Computed values

## orthorhombic Sb2Se3 (Pnma), Sb on Se's site, site 4c at 0.11 0.25 0.96
r2SCAN+rVV10 with HSE06 band edges results
remark: The perfect crystal gains by a distortion that a defect or a carrier set off in another calculation, so it is probably unstable at 0 K, and these numbers are for the undistorted form
photoluminescence linewidth at 300 K for recombination of a conduction-band electron with the defect in charge state 0: 0.24 eV

## 2H delafossite copper aluminum oxide, substitutional Mg on the Cu site (MgCu)
r2SCAN with HSE06 band edges results
free-to-bound emission linewidth at 300 K (hole capture in charge state 0): 0.41 eV

## monoclinic CsCdAsSe3 (P21/c), Cs vacancy (VCs)
r2SCAN+rVV10 with HSE06 band edges results
remark: further charges may be stable
photoluminescence linewidth at 300 K for recombination of a conduction-band electron with the defect in charge state 0: 0.33 eV

## orthorhombic-I hafnium oxide, O vacancy (VO), direct coordinates 0.0 0.02 0.74, Wyckoff symbol 8c
HSE06 results
remark: further charges may be stable
free-to-bound emission linewidth at 300 K (hole capture in charge state +1): 0.72 eV

## cubic Ca6SnO8 (Fm-3m), substitutional N on the O site (NO), 24e (0.22, 0, 0)
r2SCAN with HSE06 band edges results
free-to-bound emission linewidth at 300 K (hole capture in charge state -1): 0.61 eV

## monoclinic AuGaS2 (Cc), Ga-on-S antisite defect (GaS), Wyckoff position 4a (0.17, 0.38, 0.18)
r2SCAN with HSE06 band edges results
remark: further charges may be stable
photoluminescence linewidth at 300 K for recombination of a conduction-band electron with the defect in charge state 0: 0.38 eV

## trigonal Pb2(BO3)Br (P321), Br vacancy (VBr)
r2SCAN with HSE06 band edges results
free-to-bound emission linewidth at 300 K (hole capture in charge state 0): 0.41 eV

## monoclinic Na2BeSiO4 (P21/c), O self-interstitial (O_i)
r2SCAN with HSE06 band edges results
free-to-bound emission linewidth at 300 K (hole capture in charge state -1): 0.89 eV

## orthorhombic CsNaTiO3 (Cmcm), substitutional N on the O site (NO), 8e (0.29, 0, 0)
r2SCAN with HSE06 band edges results
photoluminescence linewidth at 300 K for recombination of a conduction-band electron with the defect in charge state 0: 0.65 eV

## tetragonal vanadyl phosphate (P4/n), substitutional F on the O site (F_O), 8g (0.05, 0.73, 0.78)
r2SCAN+rVV10 with HSE06 band edges results
remark: further charges may be stable
free-to-bound emission linewidth at 300 K (hole capture in charge state 0): 0.69 eV

## cubic indium phosphide (F-43m), substitutional Fe on the In site (FeIn)
DD-RSH-CAM results
photoluminescence linewidth at 300 K for recombination of a conduction-band electron with the defect in charge state 0: 0.33 eV

## cubic strontium yttrium oxide (Fd-3m), substitutional Zr on the Y site (ZrY)
r2SCAN with HSE06 band edges results
remark: further charges may be stable
free-to-bound emission linewidth at 300 K (hole capture in charge state 0): 0.67 eV

## Mg3N2 (Ia-3), C on N's site, site 8a at 0 0 0
r2SCAN with HSE06 band edges results
free-to-bound emission linewidth at 300 K (hole capture in charge state -1): 0.49 eV

## monoclinic Bi2P4O13 (C2/c), substitutional N on the O site (NO), 4e (0, 0.27, 0.25)
r2SCAN with HSE06 band edges results
photoluminescence linewidth at 300 K for recombination of a conduction-band electron with the defect in charge state 0: 0.91 eV

## clinopyroxene zinc metasilicate, Zn vacancy (VZn), 4e (0, 0.77, 0.25)
r2SCAN with HSE06 band edges results
photoluminescence linewidth at 300 K for recombination of a conduction-band electron with the defect in charge state -1: 0.82 eV

## inverse spinel magnesium gallate (Imma), substitutional Ce on the Mg site (CeMg)
r2SCAN with HSE06 band edges results
remark: further charges may be stable
free-to-bound emission linewidth at 300 K (hole capture in charge state +1): 0.64 eV